First-principles data

TaNb₄Ge₃(101) [No. 140], 9.1-Å-thick slab; r²SCAN+D3(BJ); calculated VBM–CBM gap: 0.00 eV
HfZr₄C₅(110) [No. 139], 9.3-Å-thick slab; HSE06; calculated VBM–CBM gap: 0.00 eV
Nb₂IrPd, (110) surface slab, about 8 Å thick, with titanium in place of the outermost niobium; vdW-DF2; DOS near E_F (about ±0.2 eV): 0.827 states/eV per atom
YVO3 [Pnma], Pb substituting for Y, 1 in 8; PBEsol+DMFT; maximum long-time d-shell magnetic moment in the paramagnetic phase: 1.828 μ_B; largest instantaneous d-shell magnetic moment: 2.099 μ_B